Computed values

According to r2SCAN+rVV10, KCrP₂Se₂S₅ (space group #5) has a mean Bader basin volume (K) of 22.9 Å³, a mean Bader basin volume (Cr) of 10.2 Å³, a mean Bader basin volume (P) of 11.4 Å³, a mean Bader basin volume (Se) of 32.6 Å³ and a mean Bader basin volume (S) of 28.3 Å³. At the r2SCAN meta-GGA level, double perovskite Sr₂CaUO₆ shows a mean Bader basin volume (Sr) of 17.1 Å³, a mean Bader basin volume (Ca) of 11.6 Å³, a mean Bader basin volume (U) of 14.0 Å³ and a mean Bader basin volume (O) of 15.5 Å³. According to r2SCAN meta-GGA, Y₂Rh₂Ir₃B₄ (space group #69) has a mean Bader basin volume (Y) of 14.4 Å³, a mean Bader basin volume (Rh) of 16.8 Å³, a mean Bader basin volume (Ir) of 18.1 Å³ and a mean Bader basin volume (B) of 8.3 Å³. At the r2SCAN+rVV10 level, RaBiO₂Br (space group #63) shows a mean Bader basin volume (Ra) of 28.6 Å³, a mean Bader basin volume (Bi) of 23.0 Å³, a mean Bader basin volume (O) of 15.3 Å³ and a mean Bader basin volume (Br) of 37.8 Å³. According to r2SCAN meta-GGA, PbCr₃S₅ (space group #12) has a mean Bader basin volume (Pb) of 31.2 Å³, a mean Bader basin volume (Cr) of 9.6 Å³ and a mean Bader basin volume (S) of 23.0 Å³. According to r2SCAN meta-GGA, Mn₄CrSe₈ (space group #166) has a mean Bader basin volume (Mn) of 10.8 Å³, a mean Bader basin volume (Cr) of 11.1 Å³ and a mean Bader basin volume (Se) of 28.1 Å³. According to r2SCAN meta-GGA, HfZrZn3 (space group Cmcm) has a mean Bader basin volume (Hf) of 17.4 Å³, a mean Bader basin volume (Zr) of 15.8 Å³ and a mean Bader basin volume (Zn) of 18.1 Å³. According to r2SCAN meta-GGA, CaRuB₄ (space group #55) has a mean Bader basin volume (Ca) of 10.8 Å³, a mean Bader basin volume (Ru) of 14.2 Å³ and a mean Bader basin volume (B) of 8.9 Å³. According to r2SCAN meta-GGA, Ti₃NbPt₁₂ (space group #123) has a mean Bader basin volume (Ti) of 8.9 Å³, a mean Bader basin volume (Nb) of 11.6 Å³ and a mean Bader basin volume (Pt) of 17.1 Å³. According to r2SCAN+rVV10, Ca₅Mg₃Cl₁₆ (space group #8) has a mean Bader basin volume (Ca) of 13.0 Å³, a mean Bader basin volume (Mg) of 5.6 Å³ and a mean Bader basin volume (Cl) of 33.5 Å³. At the r2SCAN meta-GGA level, SrYPt₂ (space group #123) shows a mean Bader basin volume (Sr) of 18.3 Å³, a mean Bader basin volume (Y) of 14.1 Å³ and a mean Bader basin volume (Pt) of 29.6 Å³. According to r2SCAN meta-GGA, NbRuAs (space group #62) has a mean Bader basin volume (Nb) of 14.1 Å³, a mean Bader basin volume (Ru) of 16.0 Å³ and a mean Bader basin volume (As) of 15.8 Å³. According to r2SCAN meta-GGA, Cu₂PtSi (space group #71) has a mean Bader basin volume (Cu) of 10.7 Å³, a mean Bader basin volume (Pt) of 18.2 Å³ and a mean Bader basin volume (Si) of 11.0 Å³. According to r2SCAN meta-GGA, BaTm₂ZnO₅ (space group #62) has a mean Bader basin volume (Ba) of 22.2 Å³, a mean Bader basin volume (Tm) of 11.9 Å³, a mean Bader basin volume (Zn) of 9.2 Å³ and a mean Bader basin volume (O) of 12.9 Å³. According to r2SCAN meta-GGA, Sr₄AgGa (space group #15) has a mean Bader basin volume (Sr) of 29.5 Å³, a mean Bader basin volume (Ag) of 51.6 Å³ and a mean Bader basin volume (Ga) of 65.0 Å³. According to r2SCAN meta-GGA, Au6In2Sn (space group C2/m) has a mean Bader basin volume (Au) of 21.4 Å³, a mean Bader basin volume (In) of 16.9 Å³ and a mean Bader basin volume (Sn) of 18.1 Å³. According to r2SCAN meta-GGA, Li₃Ca₂IrO₆ (space group #12) has a mean Bader basin volume (Li) of 3.3 Å³, a mean Bader basin volume (Ca) of 11.3 Å³, a mean Bader basin volume (Ir) of 11.6 Å³ and a mean Bader basin volume (O) of 15.1 Å³. At the r2SCAN+rVV10 level, RbLiPbCl₄ (space group #11) shows a mean Bader basin volume (Rb) of 28.5 Å³, a mean Bader basin volume (Li) of 3.3 Å³, a mean Bader basin volume (Pb) of 23.6 Å³ and a mean Bader basin volume (Cl) of 33.2 Å³. According to r2SCAN+U, Tl₂CdNiF₆ (space group #225) has a mean Bader basin volume (Tl) of 25.8 Å³, a mean Bader basin volume (Cd) of 13.4 Å³, a mean Bader basin volume (Ni) of 8.6 Å³ and a mean Bader basin volume (F) of 13.1 Å³. According to r2SCAN+U, AgNi₂F₆ (space group #136) has a mean Bader basin volume (Ag) of 14.8 Å³, a mean Bader basin volume (Ni) of 8.9 Å³ and a mean Bader basin volume (F) of 12.8 Å³. According to r2SCAN meta-GGA, Ta₄W₃ (space group #166) has a mean Bader basin volume (Ta) of 15.6 Å³ and a mean Bader basin volume (W) of 18.7 Å³. At the r2SCAN+rVV10 level, Ba₂CuNpS₅ (space group #36) shows a mean Bader basin volume (Ba) of 25.8 Å³, a mean Bader basin volume (Cu) of 13.4 Å³, a mean Bader basin volume (Np) of 18.6 Å³ and a mean Bader basin volume (S) of 28.8 Å³. At the r2SCAN meta-GGA level, V₆NiIr₅ (space group #10) shows a mean Bader basin volume (V) of 9.3 Å³, a mean Bader basin volume (Ni) of 12.7 Å³ and a mean Bader basin volume (Ir) of 18.5 Å³. According to r2SCAN meta-GGA, Ba₂Ca(BO₃)₂ (space group #12) has a mean Bader basin volume (Ba) of 23.1 Å³, a mean Bader basin volume (Ca) of 11.3 Å³, a mean Bader basin volume (B) of 1.6 Å³ and a mean Bader basin volume (O) of 15.3 Å³. According to r2SCAN meta-GGA, ZrNiPtIn (space group #216) has a mean Bader basin volume (Zr) of 13.2 Å³, a mean Bader basin volume (Ni) of 15.1 Å³, a mean Bader basin volume (Pt) of 22.6 Å³ and a mean Bader basin volume (In) of 16.6 Å³. According to r2SCAN+rVV10, RbTlSrCl₆ (space group #163) has a mean Bader basin volume (Rb) of 29.0 Å³, a mean Bader basin volume (Tl) of 17.7 Å³, a mean Bader basin volume (Sr) of 19.2 Å³ and a mean Bader basin volume (Cl) of 36.7 Å³. According to r2SCAN meta-GGA, ScMnFeB₂ (space group #119) has a mean Bader basin volume (Sc) of 9.4 Å³, a mean Bader basin volume (Mn) of 10.7 Å³, a mean Bader basin volume (Fe) of 11.3 Å³ and a mean Bader basin volume (B) of 10.9 Å³. According to r2SCAN meta-GGA, Ti4C2AsSe (space group P-6m2) has a mean Bader basin volume (Ti) of 9.0 Å³, a mean Bader basin volume (C) of 14.0 Å³, a mean Bader basin volume (As) of 21.4 Å³ and a mean Bader basin volume (Se) of 21.3 Å³. At the r2SCAN+rVV10 level, NbSBr₃ (space group #15) shows a mean Bader basin volume (Nb) of 12.7 Å³, a mean Bader basin volume (S) of 24.0 Å³ and a mean Bader basin volume (Br) of 33.7 Å³. According to r2SCAN meta-GGA, Co3Ir (space group I4/mmm) has a mean Bader basin volume (Co) of 10.3 Å³ and a mean Bader basin volume (Ir) of 17.2 Å³. At the r2SCAN meta-GGA level, Y₅Co₂In₂ (space group #2) shows a mean Bader basin volume (Y) of 18.5 Å³, a mean Bader basin volume (Co) of 27.7 Å³ and a mean Bader basin volume (In) of 38.8 Å³. At the r2SCAN+rVV10 level, InZrSe2 (space group C2/m) shows a mean Bader basin volume (In) of 31.5 Å³, a mean Bader basin volume (Zr) of 13.5 Å³ and a mean Bader basin volume (Se) of 29.6 Å³.